Computed values

When ZrPdSi3 (P2/m) is calculated with PET-OMat-S (machine-learned potential), the volume is 16.7 Å³ per atom. We ran LC-ωPBE on Cu<sub>2</sub>SiSe<sub>3</sub> (Cc) and found that its median energy of the optical transitions is 10.41 eV. We ran DFT-r2SCAN on Rh<sub>3</sub>PtCo<sub>4</sub> (R3m) and found that its density of states within about 0.2 eV of the Fermi level is 1.086 states/eV per atom, its spin polarisation near the Fermi level is -43.71 % and its largest spin moment on one atom is 2.126 μB. We ran DFT-HSE06 on Pb<sub>3</sub>Ta<sub>3</sub>C<sub>4</sub>Ge<sub>2</sub> (Pmm2) and found that its density of states within about 0.4 eV of the Fermi level is 0.369 states/eV per atom.